DFT results

formula  space group  system  method  result
rhombohedral MgYPdAg  #160  fixed MgLaPdAg cell  GGA-PBEsol  resistivity times mean free path, ρλ (in the basal plane) 10.16 10⁻¹⁶ Ω m²; resistivity times mean free path, ρλ (along c) 23.01 10⁻¹⁶ Ω m²
CaCu2SiP  I4mm  -  GGA-PBEsol  resistivity times mean free path, ρλ (in the basal plane) 17.61 10⁻¹⁶ Ω m²; resistivity times mean free path, ρλ (along c) 19.05 10⁻¹⁶ Ω m²; Poisson's ratio (Hill average) 0.231; longitudinal speed of sound in a polycrystal 6.319 km/s; transverse speed of sound in a polycrystal 3.736 km/s; elastic Debye temperature 496.6 K
tetragonal YZn2Ga2  #139  -  GGA-PBEsol  resistivity times mean free path, ρλ (in the basal plane) 14.42 10⁻¹⁶ Ω m²; resistivity times mean free path, ρλ (along c) 21.02 10⁻¹⁶ Ω m²; Poisson's ratio (Hill average) 0.288; longitudinal speed of sound in a polycrystal 4.593 km/s; transverse speed of sound in a polycrystal 2.505 km/s; elastic Debye temperature 320.0 K
trigonal AgZrSe2  #164  -  r²SCAN  resistivity times mean free path, ρλ (in the basal plane) 13.06 10⁻¹⁶ Ω m²; resistivity times mean free path, ρλ (along c) 108.4 10⁻¹⁶ Ω m²